compound	symmetry	theory	smaller of the donor d-orbital contribution to the VBM and the acceptor d-orbital contribution to the CBM [%]
manganese niobate	R3	r²SCAN+U	47
FeNb2O6	P1	r²SCAN+U	79
Mn2MoO5	C2/m	r²SCAN+U	46
Mn2ScNbO6	R3	r²SCAN+U	50
CsMnVO4	F-43m	DFT-r2SCAN	60
Li3MnNbO5	P-1	r²SCAN+U	51
CuMnVO4	Cmcm	r²SCAN+U	2